r2SCAN+U gives Fe$_2$AuF$_3$ [C2] a magnetization M of 0.00 μB/atom.
LDA gives NaCd2 [Fd-3m] a magnetization M of 0.00 μB/atom.
r2SCAN+rVV10 predicts that Na$_3$Lu$_2$Cl$_9$ [P1] has a magnetization M of 0.00 μB/atom.
r2SCAN gives CsCo$_2$ClF$_5$ [Ima2] a magnetization M of 0.02 μB/atom.
r2SCAN+rVV10 predicts that Cs2KYF6 [Fm-3m] has a magnetization M of 0.00 μB/atom.
r2SCAN gives Cs$_2$Li$_5$Zn$_2$Cl$_{11}$ [R3] a magnetization M of 0.00 μB/atom.
r2SCAN gives Ba2Ta2Nb3O9 [P4/mmm] a magnetization M of 0.00 μB/atom.
PBE predicts that GdMgAu$_2$ [P6$_3$/mmc] has a magnetization M of 0.00 μB/atom.